Crystal & Space group & Functional & Remark & Result \\
\hline
La2Mg4RuCu & Amm2 & r²SCAN & - & plasma frequency 3.06 eV; root mean square (RMS) electron velocity on the Fermi surface 3.32 ×10⁵ m/s; product of resistivity and mean free path 19.4 ×10⁻¹⁶ Ω m²; lowest Drude plasma frequency 2.29 eV; ω_p,max 3.75 eV; ρλ product along the best axis 13.4 ×10⁻¹⁶ Ω m² \\
Co2TaAl & P4/mmm & r²SCAN & - & NN Co–Al separation 2.56 Å; NN Co–Ta separation 2.59 Å \\
YAg2Zn2 & C2/m & r²SCAN & - & average QTAIM atomic volume of Y 16.0 Å3; average QTAIM atomic volume of Ag 21.9 Å3; average QTAIM atomic volume of Zn 16.8 Å3 \\
Li2SrSiSe4 & I-42m & r2SCAN with spin–orbit coupling & - & valence-band spin splitting Δ_v 2 meV; valence-band spin-splitting constant 0.10 eV Å; spin-orbit-induced spin splitting in the conduction band 0.00 meV \\
ZnMnGe2O6 & P21/c & r2SCAN+U shifted to the HSE06 gap & - & static refractive index n(0) 1.82; ion-clamped dielectric constant 3.33; refractive index at 589 nm 1.86; Δn (long-wavelength limit) 0.031; optical anisotropy Δn (589 nm) 0.031; Abbe coefficient 33 \\
LaAgAuSi2 & I-4m2 & r²SCAN & - & DOS at the Fermi level 0.25 per eV per atom \\
La6Ag5Sn & Immm & r²SCAN & - & plasma frequency 2.54 eV; root mean square (RMS) electron velocity on the Fermi surface 2.68 ×10⁵ m/s; product of resistivity and mean free path 23.6 ×10⁻¹⁶ Ω m²; lowest Drude plasma frequency 2.38 eV; ω_p,max 2.62 eV; ρλ product along the best axis 22.4 ×10⁻¹⁶ Ω m² \\
Na2CaS3 & P-1 & r²SCAN & - & average volume per atom 23.7 Å³ per atom \\
Sr2AuUS5 & Cmc21 & r²SCAN & - & computed E_g^SOC 0.00 eV \\
KCuVCl5 & C2/c & r2SCAN+U & - & NN Cu–Cl separation 2.29 Å; NN V–Cl separation 2.39 Å; NN K–Cl separation 3.06 Å \\
Fr2PuO2Cl4 & C2/m & r2SCAN+U & - & saturation magnetization 0.083 T \\
AlW4S8 & F-43m & r²SCAN & - & computed E_g^SOC 0.00 eV \\
Rb3Ag2PuCl9 & C2/m & r2SCAN+U & - & computed band gap 0.00 eV \\
Ca2AgBiS4 & Fmm2 & r²SCAN & - & NN Bi–S separation 2.65 Å; NN Ag–S separation 2.69 Å; NN Ca–S separation 2.83 Å \\
Mg13Ag3 & P-6m2 & r²SCAN & - & average volume per atom 20.4 Å³ per atom \\
MgIr5Ga4 & P4/mmm & r²SCAN & metallic, and in good metals electrons carry most of the heat & K/μ 2.31; longitudinal wave velocity 4.83 km/s; shear-wave speed c_s 2.53 km/s; v_m 2.83 km/s; Debye characteristic temperature 350 K; κ_L,min 0.95 W m-1 K-1 \\
MgMnSnS4 & Imma & r²SCAN & - & S 3p-band center vs. E_F (occupied states) -3.40 eV \\
BaBi2Ga2O7 & C2 & r²SCAN & - & VB1–VB2 splitting 0.11 eV \\
ZrCrAs2 & P-3m1 & r²SCAN & - & interband imaginary permittivity ε″ at 3 eV 12; interband imaginary permittivity ε″ at 5 eV 11 \\
LaPd2GeSi & I4mm & r²SCAN & - & per-atom electron population of the occupied La(5d) states 2.1; La 5d-band center vs. E_F (occupied states) -2.48 eV; per-atom electron population of the occupied La(4f) states 0.2; La 4f-band center vs. E_F (occupied states) -2.19 eV; per-atom electron population of the occupied Pd(4d) states 9.2; Pd 4d-band center vs. E_F (occupied states) -3.49 eV \\
RbTl2In3Cl6 & C2/m & r2SCAN+rVV10 & - & Bader partial charge averaged over Rb sites 0.85 e; Bader partial charge averaged over Tl sites 0.72 e; Bader partial charge averaged over In sites 0.78 e; Bader partial charge averaged over Cl sites -0.77 e \\
SrNiSi & P21/c & r²SCAN & - & plasma frequency 2.40 eV; root mean square (RMS) electron velocity on the Fermi surface 3.61 ×10⁵ m/s; product of resistivity and mean free path 32.6 ×10⁻¹⁶ Ω m²; lowest Drude plasma frequency 1.75 eV; ω_p,max 2.97 eV; ρλ product along the best axis 22.7 ×10⁻¹⁶ Ω m² \\
Tl2SeCl6 & Fm-3m & r2SCAN+rVV10 & - & VB1–VB2 splitting 0.31 eV \\
La5In2Ga & Pbam & r²SCAN & - & interband imaginary permittivity ε″ at 0.5 eV 66; interband imaginary permittivity ε″ at 0.75 eV 45; interband imaginary permittivity ε″ at 1 eV 41; interband imaginary permittivity ε″ at 1.25 eV 37; interband imaginary permittivity ε″ at 1.5 eV 28; interband imaginary permittivity ε″ at 2 eV 23 \\
NaHg6Tl & P4/mmm & r²SCAN & - & unscreened Drude ħω_p 4.96 eV; smallest eigenvalue of the unscreened plasma frequency tensor 4.84 eV; first (lowest) plasmon energy 7.50 eV; solar energy absorption of an opaque layer 35 %; VLT (10 nm film) 25 %; spectral width of the hyperbolic regime 0.00 eV \\
Ba2PtGe3 & Fmmm & r²SCAN & - & bulk resistivity times mean free path along the axis where the product is largest 70.7 ×10⁻¹⁶ Ω m² \\
BaSb2P & C2/m & HSE06 & - & computed band gap 0.26 eV \\
NaAgMoBr6 & P-31c & HSE06 & - & computed minimum direct band gap 0.97 eV \\
YRh6Ge4 & P-6m2 & r²SCAN & - & per-atom electron population of the occupied Ge(4p) states 2.7; Ge 4p-band center vs. E_F (occupied states) -4.12 eV \\
BaCo3V2O8(OH)2 & R-3m & r2SCAN+U & - & bulk elastic modulus 97 GPa \\
C12H10F3N3O & P-1 & r2SCAN with spin–orbit coupling & - & valence-band spin splitting Δ_v 0.00 meV; valence-band spin-splitting constant 0.00 eV Å; spin-orbit-induced spin splitting in the conduction band 0.00 meV; linear spin-splitting coefficient of the conduction band 0.00 eV Å \\
LiFe(SeO3)2 & I-42d & r2SCAN+U & - & bulk elastic modulus 45 GPa \\